## Cs₂KLa₃Te₃Se₃ in #1
HISS+SOC results
remark: doubtful: it includes the strain energy of another functional's geometry
excess enthalpy over a mechanical mixture of C2/m Cs₂KLa₃Te₆ and C2/m Cs₂KLa₃Se₆: 7.875 meV per atom